BAs, film with its surfaces parallel to the (110) planes, about 12 Å thick by HSE → ionization energy 5.53 eV
YFBr2 (space group P63/mmc), sheet, 2 layers by LDA → ionization energy 7.64 eV
(100) BaMg2As2 surface (space group I4/mmm), 8.6 Å film by r²SCAN → ionization energy 4.02 eV
(10-10) Pb5CdS6 surface (space group P-3m1), 10.7 Å film by r²SCAN → ionization energy 5.03 eV
TiSn4Se10, isolated sheet by LDA → ionization energy 5.87 eV
In2Te5(II) (space group C2/c), isolated sheet, 2 layers by MS-PBEl → ionization energy 5.06 eV
(010) ZnGePAs surface (space group Cc), 11.8 Å film by WC → ionization energy 5.14 eV
(100) Cs2PdTe2 surface (space group Immm), 4.1 Å film by r²SCAN+rVV10 → ionization energy 3.48 eV
(010) GaAlTe3 surface (space group Cc), 6.3 Å film by GGA-PBEsol → ionization energy 4.98 eV
K2SCl4Br2 (space group I4/m), (101) surface, 5.7 Å film by HSEsol → ionization energy 6.95 eV
BiSbSeTe2, isolated sheet by HSE (remark: doubtful) → ionization energy 5.60 eV
(100) RbNaS surface (space group P4/nmm), 4.7 Å film by HSE → ionization energy 3.11 eV
BaHfSe3 (space group Cmcm), (010) surface, 10.7 Å film by optB88-vdW → ionization energy 4.31 eV
(010) CaAg2ZnF8 surface (space group C2/m), 6.9 Å film by GGA-PBEsol → ionization energy 7.66 eV
InSbSe3, isolated sheet by HISS (remark: doubtful) → ionization energy 5.98 eV
WTe2, Se substituting for Te in a sheet, 4.17% Se by TPSS → ionization energy 4.81 eV